Relaxed structures from a DFT study of these cases:
- C on O's site with added F near the interface of amorphous SiO2 on amorphous InGaZnO4
- C on O's site near the interface of amorphous SiO2 on amorphous InGaZnO4

They can include metastable forms and reference structures, such as a clean host or a free molecule. Learned potentials proposed many of the starting structures, and made any amorphous part.

A periodic cell (CGa20In20O149Si35Zn20, charge +3, net moment 1 μB), relaxed in r2SCAN:
245
Lattice="11 0 0 0 11 0 0 0 26.3236" pbc="T T T"
Si 9.343 10.12 0.124
O 4.747 10.279 0.101
O 7.651 9.974 0.222
O 6.752 1.904 0.441
O 9.799 0.569 0.537
Zn 0.474 5.8 0.533
O 1.571 7.486 0.503
Zn 8.868 2.168 0.595
O 4.67 3.747 0.589
Ga 6.295 0.166 0.715
O 2.158 2.515 0.735
In 5.4 5.807 0.848
O 2.088 10.406 0.831
O 9.566 6.043 0.958
O 6.585 7.51 1.156
O 10.044 9.048 1.164
In 8.603 7.6 1.774
Ga 0.935 8.765 1.833
Zn 3.031 3.89 1.933
In 1.905 1.023 2.185
O 9.107 3.289 2.153
O 1.114 4.777 2.182
O 6.055 10.799 2.49
O 4.314 5.451 2.649
Zn 4.64 9.386 2.626
Ga 10.738 3.66 2.838
O 2.787 8.467 2.802
O 6.018 2.864 3.148
O 0.067 7.55 3.111
O 0.754 10.27 3.175
O 3.52 10.959 3.341
O 0.535 2.092 3.378
O 3.202 2.582 3.444
Zn 7.89 2.561 3.405
O 8.19 8.558 3.575
Ga 5.568 4.541 3.711
Zn 3.704 7.004 3.724
Zn 7.495 10.326 3.749
Zn 0.871 5.956 3.829
O 7.052 5.625 3.86
In 5.072 1.214 3.967
O 8.596 0.885 4.121
Ga 2.295 9.806 4.098
O 5.163 8.251 4.285
O 10.405 4.605 4.478
In 10.667 0.636 4.611
Zn 6.893 7.433 4.668
In 9.969 8.227 4.741
O 2.438 6.197 5.004
Ga 2.566 2.231 5.13
O 6.29 10.917 5.263
O 4.82 4.631 5.416
In 8.417 4.978 5.358
O 1.724 0.626 5.464
O 7.374 3.136 5.495
O 2.58 9.072 5.713
O 8.578 7.006 5.824
O 10.072 9.987 5.762
O 4.288 1.905 5.907
Zn 5.158 9.362 5.942
In 7.971 1.164 6.223
Zn 10.868 3.69 6.214
O 0.21 7.167 6.152
O 10.111 1.897 6.272
O 1.897 3.586 6.313
Ga 3.215 5.002 6.263
Ga 1.962 7.544 6.497
Ga 5.731 3.428 6.567
O 6.153 7.999 7.09
O 9.518 4.826 7.272
In 2.052 10.553 7.265
O 6.229 1.834 7.537
O 6.649 4.833 7.532
O 3.264 6.505 7.461
Ga 9.998 6.688 7.473
O 4.259 10.166 7.513
Ga 4.598 0.979 7.64
Zn 9.936 9.912 7.679
O 4.04 3.923 7.824
Zn 5.421 6.362 7.8
O 7.915 10.655 7.862
Ga 7.458 8.793 8.096
O 1.653 8.678 8.212
O 2.845 1.328 8.329
Zn 10.446 1.729 8.27
Ga 2.396 3.118 8.334
O 9.205 8.176 8.301
O 0.32 0.015 8.419
O 8.593 2.237 8.466
Ga 8.001 4.02 8.577
O 0.489 6.215 8.75
O 0.613 3.272 8.824
Ga 7.15 1.076 9.129
In 2.317 7.11 9.425
O 5.184 0.657 9.596
Zn 4.942 3.836 9.624
Ga 10.837 4.758 9.624
In 4.747 9.533 9.689
O 9.014 4.987 9.848
O 4.538 6.067 9.818
O 6.787 8.935 9.822
O 6.71 3.304 9.864
Zn 0.915 9.69 9.955
O 3.157 3.29 10.234
O 6.604 6.185 10.408
O 2.835 10.241 10.576
In 3.295 1.24 10.675
O 7.743 0.54 10.809
C 5.401 6.262 10.776
O 10.343 10.287 10.89
In 8.379 9.511 11.127
O 1.617 8.089 11.221
Ga 8.233 5.825 11.322
O 9.732 2.507 11.375
O 0.481 4.979 11.371
In 7.671 2.527 11.588
Zn 1.806 3.601 11.61
O 9.057 7.397 11.689
Ga 10.553 0.92 11.752
O 1.312 1.642 11.819
O 4.714 8.633 12.124
O 5.766 2.399 12.389
Zn 10.137 3.968 12.639
O 7.98 4.486 12.559
Ga 4.763 6.733 12.639
In 0.664 6.839 12.55
In 2.861 9.601 12.657
O 3.624 0.827 12.817
O 2.802 6.412 13.11
O 7.69 9.323 13.21
O 9.87 0.08 13.373
Si 5.051 1.362 13.443
O 4.768 4.953 13.354
O 2.356 3.784 13.47
O 6.006 0.059 13.592
Zn 8.9 7.872 13.598
Ga 5.791 9.203 13.601
O 10.384 5.658 13.724
O 10.778 8.468 13.697
O 1.37 10.557 13.822
Zn 7.924 0.186 14.044
In 1.778 1.776 14.034
O 10.747 2.683 14.036
Si 3.247 5.037 13.96
O 6.085 7.301 14.055
O 8.082 2.168 14.21
In 6.339 3.673 14.213
Si 10.868 10.022 14.156
O 4.037 9.294 14.527
O 4.902 2.237 14.762
Si 9.464 2.607 15.02
O 8.472 6.699 15.141
Si 9.734 5.575 15.213
Si 6.79 6.591 15.406
O 9.119 4.121 15.513
O 3.249 5.421 15.511
O 6.456 5.076 15.622
O 10.339 10.095 15.692
O 2.027 2.054 15.996
Si 3.994 9.732 16.115
O 9.775 1.619 16.251
O 10.872 5.919 16.262
O 5.393 10.531 16.288
O 7.894 10.874 16.37
O 2.69 10.587 16.473
Si 9.505 0.078 16.681
O 6.428 7.475 16.694
O 4.31 3.692 17.126
Si 3.478 5.051 17.079
O 4.055 8.479 17.109
Si 6.501 0.203 17.234
Si 2.408 1.043 17.176
O 6.253 1.795 17.366
O 1.976 4.979 17.691
Si 0.475 5.591 17.732
Si 5.176 7.516 17.762
O 4.41 6.107 17.884
Si 4.914 2.498 18.005
O 3.742 1.384 18.051
O 1.197 0.951 18.233
O 9.866 10.79 18.205
O 0.503 7.055 18.402
O 10.481 4.579 18.507
O 6.549 10.546 18.701
Si 10.866 0.737 19.099
O 5.811 8.073 19.149
O 10.007 2.091 19.311
O 5.354 3.062 19.455
O 2.606 8.09 19.649
Si 10.287 3.602 19.789
Si 1.152 7.401 19.826
Si 5.921 9.567 19.834
O 4.391 9.931 20.232
O 3.116 4.01 20.404
O 0.245 0.058 20.497
O 1.336 6.029 20.642
O 0.194 8.428 20.613
O 0.64 3.521 20.655
Si 4.693 3.856 20.691
O 9.084 4.156 20.74
O 5.251 5.372 20.866
Si 3.369 8.854 20.865
Si 1.773 4.553 21.099
O 6.75 9.699 21.206
Si 0.653 9.78 21.389
O 2.245 9.671 21.697
O 4.114 7.706 21.754
O 4.934 3.032 22.057
Si 5.038 6.417 22.084
Si 8.816 3.977 22.324
O 6.518 6.936 22.442
O 7.518 3.07 22.581
O 1.948 4.632 22.697
Si 6.779 10.355 22.715
O 6.092 0.822 22.755
O 10.891 9.866 22.79
O 8.945 8.051 22.88
Si 6.095 2.409 22.989
O 10.166 3.405 23.003
O 8.358 10.611 23.031
O 8.574 5.415 23.117
O 4.378 5.581 23.339
Si 7.885 6.905 23.259
Si 9.466 9.508 23.413
O 6.112 9.399 23.818
Si 2.931 5.047 23.891
O 5.748 2.78 24.538
Si 10.592 3.408 24.569
O 2.338 6.342 24.693
O 0.763 2.324 24.814
O 2.99 3.708 24.826
O 7.596 6.966 24.87
O 9.695 9.496 25.005
O 2.829 9.093 25.065
O 3.01 0.918 25.167
O 10.931 4.896 25.172
O 9.153 3.144 25.316
Si 2.263 2.37 25.433
In 8.729 5.248 25.59
In 6.177 8.474 25.605
Si 2.75 7.57 25.666
Si 3.149 10.461 25.906
Si 5.959 3.193 26.082
O 4.309 7.277 26.126
O 6.878 4.55 26.251

A periodic cell (CGa20In20O149Si35Zn20, charge +3, net moment 1 μB), relaxed in r2SCAN:
245
Lattice="11 0 0 0 11 0 0 0 26.3236" pbc="T T T"
Si 9.354 10.079 0.126
O 4.751 10.243 0.103
O 7.661 9.922 0.217
O 6.742 1.853 0.377
O 9.798 0.534 0.526
O 1.562 7.446 0.517
Zn 8.864 2.133 0.569
O 4.664 3.713 0.557
Zn 0.464 5.748 0.563
Ga 6.305 0.124 0.715
O 2.168 2.482 0.74
In 5.383 5.763 0.846
O 2.102 10.377 0.849
O 9.553 6.008 0.952
O 6.54 7.49 1.175
O 10.04 9.016 1.189
In 8.573 7.568 1.731
Ga 0.94 8.706 1.855
Zn 3.017 3.84 1.954
In 1.942 0.983 2.206
O 9.095 3.208 2.153
O 1.094 4.711 2.206
O 6.083 10.723 2.488
Zn 4.681 9.301 2.627
O 4.316 5.368 2.654
O 2.829 8.402 2.801
Ga 10.715 3.585 2.861
O 6.009 2.748 3.077
O 0.098 7.487 3.122
O 0.796 10.187 3.203
O 0.529 2.012 3.373
Zn 7.898 2.453 3.412
O 3.562 10.896 3.354
O 3.202 2.515 3.483
O 8.176 8.437 3.578
Ga 5.558 4.408 3.693
Zn 3.722 6.929 3.724
Zn 7.508 10.217 3.738
O 7.034 5.483 3.923
Zn 0.847 5.874 3.866
In 5.118 1.129 4.001
O 8.624 0.75 4.102
Ga 2.352 9.732 4.108
O 5.186 8.163 4.31
O 10.369 4.526 4.496
In 10.688 0.535 4.597
Zn 6.889 7.3 4.659
In 9.948 8.137 4.724
O 2.46 6.124 5.011
Ga 2.615 2.127 5.178
O 6.312 10.793 5.284
O 7.347 2.879 5.405
O 4.8 4.427 5.394
O 1.746 0.525 5.481
In 8.294 4.819 5.507
O 2.721 8.99 5.72
O 10.046 9.897 5.769
O 8.585 6.893 5.852
O 4.308 1.743 5.974
Zn 5.148 9.308 5.97
O 0.205 7.095 6.109
In 8.007 1.004 6.223
Zn 10.894 3.607 6.168
Ga 3.256 4.916 6.249
O 10.158 1.799 6.257
O 1.947 3.501 6.356
Ga 1.949 7.484 6.469
Ga 5.757 3.296 6.589
O 6.125 7.985 7.164
O 6.896 4.61 7.312
O 9.612 4.72 7.309
In 2.099 10.472 7.279
Ga 9.935 6.624 7.399
O 3.13 6.347 7.505
O 6.251 1.694 7.604
Zn 9.976 9.796 7.686
O 4.287 10.05 7.704
Ga 4.599 0.885 7.775
O 4.148 3.826 7.886
O 7.965 10.597 7.95
Zn 4.888 6.89 8.063
O 1.629 8.595 8.103
Zn 10.542 1.653 8.23
Ga 7.447 8.771 8.155
Ga 2.448 3.071 8.345
O 9.176 8.099 8.315
O 2.816 1.26 8.373
O 0.354 10.916 8.429
O 8.712 2.18 8.457
Ga 8.094 3.946 8.541
O 0.36 6.148 8.705
O 0.666 3.198 8.872
Ga 7.248 1.182 9.178
O 6.237 5.983 9.446
In 1.984 7.112 9.475
Ga 10.802 4.662 9.598
O 5.074 0.708 9.746
Zn 5.028 3.472 9.675
O 6.831 3.179 9.851
O 8.992 4.961 9.896
O 6.768 8.861 9.914
In 4.734 9.595 9.915
O 4.012 7.37 9.958
Zn 0.892 9.833 10.05
O 3.203 3.272 10.254
C 6.438 6.373 10.554
In 3.178 1.207 10.826
O 2.799 10.181 10.767
O 7.688 0.62 10.868
O 10.29 10.464 10.9
In 8.376 9.64 11.137
O 1.281 8.176 11.153
O 0.535 5.068 11.291
O 9.719 2.635 11.438
Ga 8.27 5.847 11.366
Zn 1.981 3.802 11.624
Ga 4.812 6.971 11.671
Ga 10.536 1.039 11.842
In 7.672 2.574 11.764
O 9.069 7.426 11.78
O 1.279 1.813 11.87
O 4.771 8.757 12.116
O 5.646 2.556 12.293
O 7.589 4.627 12.522
In 0.215 6.995 12.464
Zn 10.458 3.949 12.651
In 2.661 9.172 12.804
O 3.545 1.088 12.944
O 4.456 5.644 12.897
O 7.645 9.552 13.108
O 2.239 6.952 13.331
O 9.881 0.197 13.426
Si 5.019 1.566 13.464
O 2.33 4.194 13.465
O 5.907 0.219 13.642
O 10.181 5.606 13.649
Zn 8.607 7.998 13.724
Ga 5.752 9.322 13.678
Si 3.042 5.614 13.848
O 10.53 8.547 13.753
O 1.343 10.491 13.782
In 5.985 4.16 13.91
In 1.832 1.893 14.036
O 8.135 2.222 14.044
Zn 7.867 0.296 14.055
O 10.807 2.74 14.124
Si 10.82 10.079 14.185
O 6.426 7.665 14.272
O 3.996 9.303 14.543
O 4.943 2.561 14.706
Si 9.421 2.65 14.988
Si 9.705 5.567 15.213
O 8.555 6.758 15.329
O 3.464 5.666 15.398
O 9.052 4.138 15.527
O 6.353 5.275 15.503
Si 6.872 6.759 15.552
O 10.361 10.181 15.738
O 2.043 2.081 15.991
O 10.96 5.854 16.146
Si 3.979 9.747 16.135
O 9.667 1.672 16.24
O 5.366 10.578 16.256
O 7.862 10.87 16.369
O 2.685 10.603 16.521
Si 9.465 0.133 16.691
O 6.536 7.478 16.942
O 4.366 3.761 17.012
Si 3.564 5.138 16.957
O 4.115 8.505 17.131
Si 6.473 0.219 17.233
Si 2.401 1.079 17.185
O 6.246 1.81 17.348
O 2.047 4.985 17.507
Si 0.554 5.59 17.632
Si 4.923 2.578 17.938
O 4.416 6.135 17.911
Si 5.19 7.542 17.866
O 3.732 1.48 18.032
O 1.178 0.993 18.226
O 9.82 10.857 18.219
O 0.609 7.057 18.3
O 10.566 4.61 18.462
O 6.488 10.545 18.694
Si 10.846 0.785 19.098
O 10.003 2.149 19.304
O 5.739 8.099 19.285
O 5.367 3.166 19.378
O 2.644 8.122 19.642
Si 10.32 3.659 19.758
Si 1.187 7.421 19.755
Si 5.892 9.617 19.89
O 4.375 9.997 20.32
O 3.128 4.036 20.382
O 0.223 0.087 20.488
O 0.196 8.45 20.505
O 0.661 3.544 20.634
Si 4.708 3.903 20.648
O 1.349 6.054 20.591
O 9.131 4.234 20.719
O 5.239 5.423 20.859
Si 3.357 8.879 20.894
Si 1.788 4.585 21.073
O 6.766 9.76 21.231
Si 0.618 9.779 21.344
O 2.199 9.67 21.698
O 4.083 7.729 21.798
O 4.979 3.047 21.991
Si 5.015 6.438 22.098
Si 8.844 3.996 22.295
O 7.555 3.063 22.513
O 6.495 6.948 22.469
O 1.944 4.661 22.672
O 10.849 9.834 22.741
O 6.095 0.846 22.794
Si 6.77 10.377 22.756
O 8.917 8.042 22.892
Si 6.122 2.442 22.953
O 10.186 3.418 22.988
O 8.561 5.408 23.126
O 8.344 10.608 23.11
O 4.369 5.573 23.341
Si 7.865 6.895 23.276
Si 9.455 9.489 23.428
O 6.077 9.408 23.833
Si 2.922 5.033 23.885
O 5.783 2.862 24.491
Si 10.594 3.382 24.56
O 2.322 6.316 24.7
O 0.758 2.292 24.817
O 2.973 3.678 24.801
O 7.579 6.945 24.889
O 9.736 9.451 25.014
O 2.818 9.063 25.079
O 3.011 0.889 25.173
O 10.93 4.86 25.188
O 9.145 3.107 25.286
Si 2.261 2.342 25.434
In 8.726 5.21 25.58
In 6.142 8.448 25.604
Si 2.735 7.538 25.675
Si 3.151 10.433 25.915
Si 5.967 3.174 26.062
O 4.295 7.239 26.128
O 6.896 4.517 26.3

A periodic cell (CGa20In20O149Si35Zn20, charge +4), relaxed in r2SCAN:
245
Lattice="11 0 0 0 11 0 0 0 26.3236" pbc="T T T"
Si 9.388 10.075 0.171
O 4.748 10.223 0.154
O 7.722 10.039 0.273
O 6.761 1.854 0.388
Zn 0.515 5.719 0.539
O 1.672 7.37 0.528
O 9.963 0.542 0.626
Zn 8.799 2.127 0.584
O 4.645 3.649 0.611
O 2.027 2.37 0.699
Ga 6.282 0.134 0.755
O 2.006 10.262 0.75
In 5.452 5.757 0.91
O 9.6 5.962 0.974
O 6.68 7.469 1.149
O 10.094 8.997 1.168
In 0.902 0.803 1.609
In 8.677 7.541 1.819
Zn 3.002 3.618 1.943
Ga 1.085 8.632 1.882
O 9.143 3.175 2.163
O 1.156 4.695 2.181
O 6.145 10.834 2.537
O 4.382 5.496 2.671
Zn 4.668 9.488 2.74
Ga 10.766 3.627 2.842
O 2.809 8.543 2.855
O 0.115 7.435 3.063
O 0.714 10.231 3.136
O 6.133 2.881 3.194
O 0.548 2.012 3.286
O 3.617 0.057 3.374
Zn 7.959 2.472 3.474
O 8.274 8.555 3.61
O 3.469 2.961 3.704
Zn 3.793 7.066 3.698
Ga 5.513 4.512 3.772
Zn 0.978 5.885 3.838
Zn 7.497 10.293 3.847
O 7.051 5.608 3.882
In 5.118 1.278 4.003
Ga 2.318 10.03 4.09
O 8.66 0.822 4.242
O 5.242 8.292 4.305
O 10.462 4.527 4.489
In 10.734 0.657 4.709
Zn 6.941 7.425 4.705
In 10.083 8.195 4.704
O 2.539 6.231 4.982
Ga 2.675 2.283 5.168
In 8.474 4.95 5.272
O 6.277 10.957 5.324
O 1.817 0.689 5.471
O 4.93 4.74 5.544
O 7.41 3.135 5.615
O 2.741 9.16 5.675
O 10.617 9.855 5.748
O 8.681 6.968 5.801
O 4.379 1.963 6.038
Zn 5.144 9.393 5.996
O 0.303 7.049 6.087
In 7.952 1.159 6.338
Zn 10.897 3.66 6.27
Ga 3.262 5.055 6.282
O 10.135 1.88 6.366
O 1.933 3.632 6.369
Ga 2.029 7.612 6.405
Ga 5.768 3.447 6.643
O 6.247 8.032 7.051
O 9.497 4.788 7.252
In 2.124 10.543 7.277
Ga 10.04 6.646 7.4
O 3.307 6.559 7.467
Zn 10.089 9.788 7.592
O 8.239 10.523 7.601
Ga 4.642 1.018 7.739
O 6.288 1.875 7.708
O 6.6 4.806 7.742
O 4.357 10.183 7.72
Zn 5.468 6.441 7.779
O 4.027 3.991 7.925
Ga 7.568 8.841 8.035
O 1.655 8.633 8.088
O 2.833 1.375 8.335
Zn 10.412 1.635 8.347
Ga 2.373 3.17 8.315
O 9.274 8.083 8.311
O 0.389 10.979 8.418
O 8.608 2.289 8.648
Ga 8.114 4.085 8.552
O 0.514 6.092 8.678
O 0.604 3.195 8.894
In 2.219 7.102 9.34
Ga 7.011 1.577 9.531
Zn 4.957 3.779 9.64
O 5.114 0.933 9.738
Ga 10.889 4.703 9.679
O 6.919 9.261 9.748
O 9.071 5.033 9.859
O 4.506 6.69 9.874
In 4.912 9.829 9.941
O 6.66 6.583 10.045
Zn 0.842 9.772 9.963
O 6.712 3.39 10.143
O 3.16 3.349 10.287
O 2.781 10.2 10.412
In 3.02 1.248 10.602
C 5.527 6.553 10.639
O 10.31 10.61 10.858
O 7.608 0.846 11.135
Ga 8.246 6.102 11.073
O 1.481 8.125 11.055
In 8.385 9.845 11.14
O 0.605 5.07 11.353
O 9.644 2.771 11.618
Zn 2.051 3.793 11.746
O 9.182 7.541 11.655
Ga 10.498 1.152 11.898
O 4.795 8.898 11.885
O 1.309 1.822 11.983
In 7.59 2.879 12.117
O 3.783 0.57 12.435
O 7.364 5.125 12.379
In 0.342 7.012 12.406
Ga 5.74 6.055 12.59
In 2.823 9.424 12.554
Zn 10.608 3.985 12.784
O 5.652 2.603 12.924
O 7.615 9.404 13.127
O 4.331 5.111 13.253
O 9.851 0.129 13.395
Si 4.876 1.239 13.399
O 2.224 6.842 13.393
Ga 5.721 9.229 13.468
Zn 8.771 7.944 13.605
O 2.059 4.114 13.655
O 10.202 5.669 13.655
O 10.636 8.543 13.735
O 5.941 0.111 13.823
O 1.385 10.544 13.756
Zn 7.887 0.241 14.039
Si 2.872 5.506 13.964
O 6.175 7.294 13.982
In 1.781 1.831 14.214
O 8.127 2.181 14.165
O 10.773 2.65 14.193
Si 10.87 10.084 14.168
O 4.031 9.25 14.451
O 3.98 1.896 14.621
In 5.068 3.661 14.794
Si 9.411 2.626 15.082
Si 9.689 5.581 15.193
O 8.447 6.719 15.192
O 6.45 4.985 15.284
Si 6.785 6.522 15.349
O 3.353 5.542 15.527
O 9.092 4.144 15.556
O 10.392 10.211 15.72
Si 3.952 9.633 16.055
O 1.705 1.973 16.217
O 10.888 5.901 16.197
O 9.615 1.664 16.354
O 5.366 10.356 16.363
O 2.704 10.556 16.448
O 7.857 10.823 16.372
Si 9.46 0.096 16.712
O 6.34 7.298 16.667
O 4.311 3.682 16.93
O 3.954 8.32 16.991
Si 3.43 5.092 17.092
Si 6.461 0.147 17.212
O 6.106 1.751 17.181
Si 2.299 0.926 17.261
O 1.939 4.905 17.635
Si 0.435 5.555 17.687
Si 5.111 7.471 17.739
Si 4.846 2.468 17.95
O 4.383 6.035 17.982
O 3.64 1.429 18.06
O 9.781 10.75 18.235
O 1.222 0.633 18.413
O 0.524 7.005 18.372
O 10.454 4.547 18.47
O 6.516 10.649 18.742
O 5.784 8.133 19.053
Si 10.804 0.629 19.169
O 10.042 2.05 19.277
O 5.326 3.133 19.324
O 2.616 8.047 19.627
Si 10.294 3.561 19.757
Si 1.158 7.36 19.804
Si 5.897 9.592 19.822
O 4.363 9.925 20.217
O 3.133 4.007 20.384
O 0.063 -0.001 20.616
O 0.657 3.493 20.606
Si 4.713 3.855 20.648
O 1.343 5.999 20.635
O 0.191 8.384 20.578
O 9.092 4.101 20.715
O 5.287 5.36 20.84
Si 3.361 8.825 20.848
Si 1.777 4.521 21.086
O 6.719 9.659 21.202
Si 0.624 9.713 21.409
O 4.126 7.681 21.732
O 2.228 9.646 21.658
O 4.988 2.964 21.96
Si 5.043 6.386 22.076
Si 8.826 3.934 22.302
O 6.512 6.902 22.474
O 7.535 3.022 22.572
O 1.939 4.562 22.686
Si 6.811 10.316 22.714
O 6.112 0.777 22.77
O 8.945 8.006 22.923
O 10.944 9.722 22.851
Si 6.107 2.369 22.967
O 10.174 3.358 22.982
O 8.403 10.57 22.964
O 8.583 5.368 23.092
O 4.368 5.502 23.287
Si 7.891 6.848 23.274
Si 9.479 9.466 23.425
Si 2.936 4.967 23.875
O 6.196 9.37 23.858
O 5.723 2.77 24.503
Si 10.596 3.336 24.546
O 2.371 6.258 24.694
O 0.755 2.223 24.758
O 2.987 3.617 24.806
O 7.622 6.888 24.886
O 9.701 9.555 25.017
O 2.913 8.993 25.059
O 3.01 0.827 25.163
O 10.938 4.808 25.179
O 9.162 3.052 25.303
Si 2.253 2.28 25.396
In 8.738 5.178 25.614
In 6.221 8.414 25.63
Si 2.825 7.472 25.666
Si 3.163 10.373 25.911
Si 5.926 3.144 26.066
O 4.39 7.177 26.096
O 6.864 4.487 26.255

A periodic cell (CGa20In20O149Si35Zn20, charge +4), relaxed in r2SCAN:
245
Lattice="11 0 0 0 11 0 0 0 26.3236" pbc="T T T"
Si 9.398 10.057 0.156
O 4.727 10.164 0.234
O 7.74 10.002 0.304
O 6.75 1.79 0.357
Zn 8.786 2.082 0.528
Zn 0.556 5.643 0.455
O 9.975 0.52 0.598
O 4.657 3.613 0.612
O 1.658 7.324 0.572
O 2.02 2.34 0.668
O 1.991 10.23 0.746
Ga 6.281 0.084 0.792
O 9.648 5.873 0.905
In 5.534 5.679 1.039
O 10.141 8.984 1.137
O 6.75 7.401 1.204
In 0.906 0.775 1.604
In 8.808 7.481 1.75
Zn 2.945 3.628 1.914
Ga 1.002 8.594 1.901
O 9.089 3.102 2.133
O 1.093 4.64 2.144
O 4.22 5.418 2.633
Zn 4.543 9.438 2.64
O 6.112 10.705 2.558
Ga 10.714 3.557 2.804
O 2.713 8.496 2.848
O 10.952 7.4 3.094
O 0.664 10.214 3.118
O 6.002 2.672 3.159
O 0.531 1.975 3.281
O 3.556 0.009 3.382
Zn 7.846 2.368 3.369
O 8.204 8.457 3.51
O 6.868 5.304 3.573
O 3.428 3.043 3.739
Ga 5.206 4.248 3.742
Zn 3.632 6.981 3.689
Zn 0.885 5.835 3.773
Zn 7.509 10.214 3.84
In 5.124 1.083 4.094
Zn 6.733 7.182 4.064
Ga 2.244 9.981 4.095
O 8.619 0.778 4.204
O 5.127 8.206 4.237
O 10.38 4.465 4.442
In 10.688 0.593 4.693
In 9.831 8.049 4.788
O 2.4 6.143 4.968
In 8.361 4.767 5.06
Ga 2.639 2.254 5.178
O 6.323 10.824 5.369
O 1.775 0.639 5.452
O 4.904 4.737 5.546
O 7.301 3.035 5.563
O 8.146 6.758 5.614
O 2.547 9.047 5.65
O 10.416 9.77 5.694
O 4.344 1.869 6.018
Zn 5.18 9.26 5.96
O 0.053 6.928 6.102
In 7.96 1.127 6.339
O 10.101 1.849 6.347
Zn 10.864 3.641 6.266
Ga 3.227 5.018 6.348
O 1.889 3.552 6.404
Ga 1.812 7.508 6.36
Ga 5.679 3.401 6.681
Zn 6.718 6.448 6.988
O 9.428 4.736 7.224
In 2.119 10.477 7.25
O 6.207 8.204 7.265
O 2.887 6.439 7.474
Ga 10.081 6.471 7.611
Zn 10.19 9.672 7.604
O 4.269 10.105 7.611
Ga 4.645 0.924 7.742
O 6.267 1.833 7.7
O 6.665 4.716 7.709
O 8.365 10.596 7.707
O 4.034 3.922 7.885
O 1.405 8.606 8.058
Ga 7.595 8.997 8.136
O 9.172 7.973 8.188
Zn 10.407 1.594 8.346
O 2.872 1.302 8.4
Ga 2.404 3.104 8.405
O 0.418 10.97 8.397
Ga 8.117 4.011 8.606
O 8.612 2.244 8.706
O 0.364 6.016 8.879
O 0.606 3.152 8.98
In 2.105 7.098 9.309
Ga 6.954 1.536 9.533
O 5.208 0.656 9.677
Zn 4.966 4.303 9.676
C 5.224 6.326 9.837
O 6.435 6.734 9.773
O 4.321 7.269 9.792
In 4.919 9.491 9.779
Ga 10.797 4.564 9.877
O 8.956 5.082 9.929
O 7.009 9.311 9.872
Zn 0.93 9.83 9.993
O 6.692 3.361 10.166
O 3.263 3.286 10.299
O 2.946 10.073 10.539
In 3.277 1.165 10.628
Ga 8.075 6.477 10.773
O 10.414 10.732 10.844
O 1.45 8.135 11.038
O 7.656 0.872 11.156
In 8.503 9.921 11.224
O 0.677 5.091 11.419
O 9.247 7.76 11.378
O 9.801 2.887 11.593
Zn 2.194 3.803 11.757
Ga 10.643 1.237 11.891
In 7.704 2.791 12.031
O 1.466 1.817 12.063
O 4.942 8.543 12.232
In 0.239 7.085 12.331
O 7.245 6.229 12.389
O 4.026 0.518 12.456
In 2.844 9.214 12.653
Ga 5.6 6.859 12.814
O 5.755 2.731 12.924
Zn 10.787 4.065 12.888
O 4.346 5.565 13.147
O 7.628 9.479 13.182
O 9.923 0.2 13.366
Si 4.978 1.364 13.426
Zn 8.566 7.765 13.416
O 2.166 7.131 13.475
O 2.15 4.361 13.603
O 10.118 5.75 13.621
O 10.464 8.55 13.659
Ga 5.773 9.451 13.742
O 1.39 10.435 13.76
Si 2.884 5.77 13.939
O 6.044 0.303 14.019
Zn 8.006 0.298 14.066
O 8.261 2.254 14.081
Si 10.836 10.045 14.129
In 1.829 1.677 14.222
O 10.9 2.709 14.232
O 3.971 2.092 14.511
O 6.134 7.636 14.487
In 5.008 3.921 14.618
O 4.009 9.449 14.551
Si 9.499 2.683 15.066
O 6.485 5.101 15.184
Si 9.698 5.654 15.198
O 8.483 6.783 15.296
O 3.426 5.653 15.501
O 9.154 4.189 15.554
Si 6.845 6.595 15.563
O 10.379 10.21 15.685
O 1.729 1.861 16.207
O 10.949 5.944 16.152
Si 3.992 9.655 16.182
O 9.649 1.682 16.313
O 7.897 10.844 16.449
O 5.4 10.399 16.46
Si 9.507 0.118 16.708
O 2.731 10.489 16.7
O 4.384 3.749 16.858
O 6.495 7.072 17.042
O 4.113 8.265 16.978
Si 3.453 5.118 17.063
Si 6.514 0.18 17.299
O 6.188 1.783 17.254
Si 2.347 0.943 17.352
O 1.949 4.85 17.536
Si 0.482 5.57 17.641
Si 4.911 2.557 17.915
Si 5.146 7.414 17.892
O 3.701 1.526 18.05
O 4.296 6.034 18.08
O 9.899 10.798 18.217
O 0.647 7.01 18.333
O 10.467 4.604 18.441
O 1.299 0.788 18.554
O 6.557 10.643 18.82
Si 10.835 0.706 19.206
O 5.723 8.143 19.211
O 10.032 2.108 19.283
O 5.349 3.251 19.291
O 2.669 8.121 19.635
Si 10.291 3.629 19.737
Si 1.222 7.402 19.78
Si 5.898 9.624 19.912
O 4.375 10.01 20.308
O 3.132 4.012 20.403
O 0.216 8.427 20.51
O 0.026 0.043 20.65
O 0.648 3.575 20.591
Si 4.718 3.902 20.639
O 1.412 6.063 20.646
O 9.085 4.166 20.694
O 5.256 5.418 20.854
Si 3.368 8.887 20.892
Si 1.789 4.567 21.095
O 6.719 9.65 21.291
Si 0.606 9.735 21.395
O 2.205 9.689 21.674
O 4.106 7.731 21.791
O 5.017 2.984 21.93
Si 5.014 6.421 22.105
Si 8.828 3.931 22.275
O 7.551 2.998 22.533
O 6.487 6.912 22.52
O 1.926 4.593 22.699
O 6.095 0.78 22.806
O 10.918 9.689 22.831
Si 6.796 10.319 22.794
O 10.178 3.333 22.93
O 8.92 7.992 22.918
Si 6.115 2.378 22.952
O 8.391 10.574 23.03
O 8.567 5.346 23.105
O 4.352 5.51 23.302
Si 7.878 6.834 23.292
Si 9.464 9.444 23.428
Si 2.942 4.932 23.896
O 6.187 9.39 23.956
O 5.748 2.802 24.484
Si 10.614 3.273 24.49
O 0.772 2.159 24.703
O 3.006 3.544 24.767
O 2.401 6.173 24.803
O 7.634 6.861 24.907
O 9.705 9.5 25.018
O 10.96 4.74 25.12
O 2.944 8.917 25.103
O 3.029 0.766 25.16
O 9.178 2.988 25.247
Si 2.262 2.219 25.368
In 8.744 5.106 25.564
In 6.221 8.344 25.686
Si 2.856 7.41 25.753
Si 3.161 10.318 25.928
Si 5.931 3.111 26.062
O 4.417 7.124 26.211
O 6.9 4.427 26.287
